Computed values

ordered Ba0.5Sr0.5WO4 (space group I-4m2), (100) surface plane, 7.8 Å film / GGA-PBEsol / computed bandgap energy: 4.6 eV
CrSeBr (chromium selenide bromide) (space group P3m1), nanosheet, 1 layer / HSEsol / computed bandgap energy: 2.5 eV
AlIn4GaSe6 (space group Cm) / rev-vdW-DF2 / computed bandgap energy: 0.4 eV
Co2WSi2 (space group I4/mmm), (100) surface plane, 5.3 Å film / HSE12s / computed bandgap energy: 0.0 eV
V2AlN (space group R-3m) / HSE / computed bandgap energy: 0.0 eV
niobium gallium carbide MAX phase (space group P6_3/mmc), (11-20) surface plane, 7.8 Å film / HSE / computed bandgap energy: 0.0 eV
CsRbZn2P2 (space group P-3m1), (11-20) surface, 10.2 Å film / HSE / computed bandgap energy: 1.8 eV
IrRh3 (space group I4/mmm), (100) surface plane, 3.8 Å film / HSE / computed bandgap energy: 0.0 eV